crystal, symmetry, system, theory, remark, result
diniobium nitride, P-31m, Ag hopping between interstitial positions, RPBE on r2SCAN geometries, not checked against measurements, "migration barrier within the (001) plane 1.31 eV; migration barrier in all three dimensions 2.73 eV; transition-state solution energy of Ag, highest saddle, vs. elemental bulk Ag 7.93 eV"
"Ti adatom on TiSi₂(111) (C54 phase, Si-terminated)", -, "top atoms shifted to the lowest form found in the cut's own cell, with a the shortest axis and c the longest", RPBE, the same calculation in r2SCAN missed its lab check on pure metals' adatoms; a lower path may exist; the path runs obliquely to this direction, "hopping barrier along [-110] 1.55 eV; diffusion activation energy parallel to [-110], including the defect formation energy, for the stoichiometric crystal at 300 °C 2.27 eV; migration energy Em for motion across [-110] 1.55 eV; diffusion activation energy normal to [-110], including the defect formation energy, for the stoichiometric crystal at 300 °C 2.27 eV"
IGZO, P2/m, "Co hopping between interstitial positions, with its cations ordered, path: the lowest for long-range travel along one line, charge +2", DFT-PBEsol, not checked against measurements, diffusion energy barrier 0.33 eV
monoclinic HfO2, P21/c, "Sn migration by the interstitial mechanism, path: the lowest for long-range travel within one plane, charge +4", DFT-PBEsol, not checked against measurements, diffusion energy barrier 2.30 eV
tantalum, Im-3m, Ni hopping between interstitial positions, optB86b-vdW on r2SCAN geometries, not checked against measurements; activation energies built on it missed their lab check, migration barrier in all three dimensions 0.07 eV
diffusion of the interstitial H along the (211) twin boundary in C11b WSi2, -, -, DFT-r2SCAN, not checked against measurements, "migration barrier Em, [1-20] direction 0.40 eV; migration barrier Em, [21-5] direction 0.40 eV; minimum migration barrier over directions, relative to the bulk value 0.10 eV; migration barrier in the easiest direction minus the bulk's, plus the segregation energy -0.71 eV"
silicon, -, "K hopping between interstitial positions, path: the lowest for long-range travel, charge +1", DFT-r2SCAN, -, diffusion energy barrier 1.46 eV
diffusion of the pair of substitutional Cu and a vacancy on Ti sites in bulk rock-salt TiN, -, -, RPBE, not checked against measurements, energy barrier for migration 2.62 eV
rhodium, -, "Va_Rh-mediated Pd_Rh diffusion, path: the lowest for long-range travel", DFT-r2SCAN, -, diffusion energy barrier 1.87 eV
Ru₂Al₃, I4/mmm, vacant Al site, DFT-r2SCAN, this method missed its lab check on diffusion in compounds; a lower path may exist; uses lower magnetic states in which it wasn't relaxed, "c-axis migration barrier 2.09 eV; activation energy for diffusion along c (formation + migration), stoichiometric crystal at 300 °C 4.43 eV"
diffusion of the interstitial H along the Σ5 (310)[001] symmetric tilt grain boundary in CsCl-type RhAl, -, -, DFT-r2SCAN, not checked against measurements, "migration barrier Em, [001] direction 0.29 eV; migration barrier Em, [1-30] direction 1.21 eV; minimum migration barrier over directions, relative to the bulk value -0.05 eV; migration barrier in the easiest direction minus the bulk's, plus the segregation energy -1.51 eV"
β-silicon carbide, -, "Al hopping between interstitial positions, path: the lowest for long-range travel, charge +3", DFT-HSE06, not checked against measurements, "diffusion energy barrier 3.09 eV; activation volume for migration (positive when the barrier increases with pressure) 1.5 Å^3; rate of change of the diffusion barrier with equibiaxial tensile strain in the (001) plane -30 meV/%; smallest signed change in migration barrier per unit tensile strain over all orientations, uniaxial stress along [110] -60 meV/%; upper limit over orientations of the slope of hopping barrier versus tensile strain, uniaxial loading along [110] 29 meV/%"
iridium oxide, P4₂/mnm, W hopping between interstitial positions, optB86b-vdW on r2SCAN geometries, not checked against measurements, "activation energy for migration in the [001] direction 0.95 eV; migration barrier in all three dimensions 1.24 eV; transition-state solution energy of W, highest saddle, vs. elemental bulk W 3.49 eV; energy of the true interstitial relative to the lowest-energy configuration, in which it occupies a host site 0.26 eV; activation energy for migration as a true interstitial, with no stop on a host atom's site 0.70 eV"
WC-type tantalum nitride, -, "Va_N-mediated O_N diffusion, path: the lowest for long-range travel within one plane", DFT-r2SCAN, a doubtful electronic state; not checked against measurements, diffusion energy barrier 4.03 eV
tantalum carbide, Fm-3m, Zn hopping between interstitial positions, RPBE on r2SCAN geometries, not checked against measurements, "migration barrier in all three dimensions 2.10 eV; transition-state solution energy of Zn, highest saddle, vs. elemental bulk Zn 10.30 eV"
MgO, Fm-3m, "F migration by the interstitial mechanism, path: the lowest for long-range travel, charge -1", DFT-r2SCAN, not checked against measurements, "diffusion energy barrier 0.83 eV; activation volume for migration (positive when the barrier increases with pressure) 2.2 Å^3; rate of change of the diffusion barrier with equibiaxial tensile strain in the (001) plane, lowest value over orientations -290 meV/%; dE_m/dε for in-plane biaxial strain, (001) plane (ε > 0 in tension, max. over orientations) 97 meV/%; smallest signed change in migration barrier per unit tensile strain over all orientations, uniaxial stress along [110] -192 meV/%; upper limit over orientations of the slope of hopping barrier versus tensile strain, uniaxial loading along [110] 46 meV/%"